scheelite ScVO4, Mo_V, in the growth that favours it most | r²SCAN with HSE06 band edges | formation energy (EF = Eg/2): -0.73 eV
NiAs-type BaO [P6_3/mmc, #194], Y_Ba, in the growth that favours it most | r²SCAN with HSE06 band edges (remark: further charges may be stable) | formation energy (EF = Eg/2): -0.56 eV